r2SCAN gives monoclinic Al₁₂Co₂IrPt (space group No. 6) (remark: doubtful: it includes the strain energy of another functional's geometry) an energy of mixing from CoPtAl6 and CoIrAl6 in the R3m structure of 6.597 meV/atom.